C on As's site next to a vacancy of As in zinc-blende GaAs (F-43m) (charge -1, spin 1/2, about C1 symmetry, nucleus: As with 4 Ga at 2.44 to 2.51 Å, 2.48 Å from the atom with the most spin) was studied in PBEsol on HSE06 geometries (remark: this charge is never the stable one; the isotropic part lacks core polarization; in a test radical the isotropic part was over 25% off the all-electron value), where its A_iso(⁷⁵As) equals 109 MHz and its b(⁷⁵As) (anisotropic hf term, A∥ = a + 2b) equals 16.0 MHz.